Computed values

With r²SCAN, we obtain for Ag-doped Σ9 (221)[1-10] symmetric tilt grain boundary in bcc Mo (substituting on the most open Mo site, one solute atom per 0.89 nm²) (remark: this method missed its lab check) a solute segregation energy, referenced to a substitutional site in bulk Mo (negative values favour segregation) of -1.11 eV.